Ba2ScAg3Bi4 (P-4m2); r2SCAN+rVV10 (remark: metallic, and in good metals electrons carry most of the heat); K/μ: 2.59; longitudinal wave velocity: 2.99 km s⁻¹; transverse sound velocity: 1.51 km s⁻¹; Debye sound velocity vD: 1.69 km s⁻¹; θD: 163 K; minimum lattice thermal conductivity: 0.35 W m-1 K-1
Ca2PdGa3 (Cm); r²SCAN (remark: metallic, and in good metals electrons carry most of the heat); K/μ: 1.84; longitudinal wave velocity: 4.55 km s⁻¹; transverse sound velocity: 2.55 km s⁻¹; Debye sound velocity vD: 2.84 km s⁻¹; θD: 308 K; minimum lattice thermal conductivity: 0.71 W m-1 K-1